Task: estimate the r2SCAN on r2SCAN+rVV10 geometries result for a surface Zr atom (bonded to H and 6 O; 1.2 Å below the adsorbate-free surface's top heavy atom) beside intact adsorbed Si2H6 on monoclinic ZrO$_2$(-111) hydroxylated to 4.5 bridged OH groups/nm² (surface concentration Γ = 0.75 nm⁻²) (remark: a bond of the surface opens).
Answer: Bader charge on Zr in the ground state 2.62 e and final-state partial charge on Zr from Bader analysis, including the charge of the core hole 2.61 e